DFT results

PtWSe4 (No. 10) by rev-vdW-DF2 => mean W-site bond distance (CN = 6) 2.552 Å
SnWO5 (No. 6) by DFT (PBEsol) => mean W-site bond distance (CN = 6) 1.911 Å
W2S3Se (No. 8) by PBE+D3(BJ) => mean W-site bond distance (CN = 6) 2.440 Å
Hf2TiWN4 (P2/m) by DFT (PBE) => mean W-site bond distance (CN = 6) 2.217 Å